Computed values

| formula | system | method | remark | Hirshfeld charge of the reacting Si atom (at the transition state) [e] | Hirshfeld charge of the reacting O atom (at the transition state) [e] | Hirshfeld charge of the reacting H atom (at the transition state) [e] |
|---|---|---|---|---|---|---|
| amorphous Si3N4 with 4.3 NH2 and 4.3 NH per nm² | etch step (*N)2(*NH)Si(OH) + H2O(g) → (*N)(*NH)Si(OH)2 + *NH (H2O breaking the Si-N back bond (to *N)), at the Si that starts bonded to O at 1.64, N at 1.71, N at 1.79 and N at 1.86 Å, whose 1.86 Å bond breaks, 1.16 nm² cell | r2SCAN+rVV10 | one patch of a glass that a learned potential made; one site of one small amorphous model; the surface is metastable, as it has a lower form | 0.53 | -0.19 | 0.13 |